DFT results

crystal & symmetry & system & observed & method & result \\
\hline
rutile magnesium fluoride(001) surface & - & 6.0 Å thick & bulk MgF2 (P42/mnm): band gap 12.0 eV & HSE06@PBE & computed E$_{gap}$ 8.44 eV \\
trigonal Sn$_2$AuLi(10$\bar{1}$0) surface & P$\bar{3}$m1, No. 164 & 15.0 Å thick & - & PBEsol & average nearest-neighbor distance 2.677 Å; film thickness (nucleus to nucleus) 12.55 Å; closest atom–atom distance 2.585 Å \\
monoclinic Mg$_2$PbI$_3$Br$_3$ & Pm, No. 6 & - & - & PBE+D3(BJ) & mean nearest-neighbour (NN) distance of iodine for a coordination number of 3 3.007 Å; mean nearest-neighbour (NN) distance of bromine for a coordination number of 3 2.831 Å \\
orthorhombic Al$_2$TiN$_3$(010) surface & Pmmn, No. 59 & 4.1 Å thick & - & PBEsol & electronic DOS in a window of about ±0.2 eV centered on the Fermi energy 0.264 states/eV per atom \\